Simulation summary

An atomically thin sheet of ordered As2S1.5Te1.5 was studied in DFT-PBEsol, where its mean nearest-neighbor separation equals 2.574 Å, its z_max − z_min of the atomic positions equals 7.151 Å, its unit-cell parameter a equals 3.796 Å, its b-axis length equals 6.477 Å and its mean distance d_avg of the 6 nearest atoms from the As site equals 2.732 Å. Within DFT-PBEsol, ZrTiO4 (P-4m2) (at 5 GPa) is found to have a mean atomic volume of 10.1 Å3/atom. Within DFT-PBE, LaHg (Pm-3m) (on the lattice of LaZn) is found to have a DOS within ~0.2 eV of E_F of 1.259 states/eV per atom and a Fermi-surface average of v_F of 4.010 10⁵ m/s. Within DFT-PBEsol, SrHfBi2Sb4 (P4/mmm) (+3% biaxial strain in the (001) plane) is found to have a strain component in the direction normal to (001) of -3.711 %.